Computed values

## clean m-HfO2(-111), Nb atom (in Cl4Nb; bonded to 4 Cl, and to 2 O of the surface) of reacted NbCl5 (split into Cl4Nb (on Hf and O) and Cl (on Hf)), surface concentration Γ = 0.76 nm⁻²
r2SCAN ΔSCF on r2SCAN+rVV10 geometries results
remark: not checked against measurements; other products may be lower; less sure for a transition metal in a compound
initial-state part of the Nb 3d5/2 shift (relative to Nb bonded to 5 Cl in gaseous NbCl5): -0.66 eV